Computed values

- substitutional P on an In site near the Al<sub>2</sub>O<sub>3</sub>/InP(001) interface with In-terminated InP, 0.9 Å into the InP from interface 1, the upper cation-terminated (001) face of InP against Al2O3, at a site bonded to 2 O + 2 P: r2SCAN (remark: one site in one model; one charge is only metastable; includes a wider rearrangement of the stack; not converged with the cell's size; the same calculation in HSE06 missed its lab check) (0/-1) charge transition level above the VBM of InP 1.42 eV, (-1/-2) charge transition level above the VBM of InP 1.61 eV